FeMn4Ge (Cmmm) was studied in r²SCAN, for the best-conducting or the mean polarisation (remark: above a zero of ε1 at 0.51 eV that is too damped to count), where its lowest plasmon energy (best-conducting or mean polarization) equals 15.67 eV.